compound	symmetry	system	experiment	theory	computed band gap [eV]
rock-salt SrO	Fm-3m	+1.2% biaxial strain in the (110) plane	unstrained SrO (Fm-3m): band gap = 5.8 eV	MS2	3.55
Ba<sub>10</sub>SbP<sub>7</sub>	C2	-	-	r²SCAN+rVV10	0.98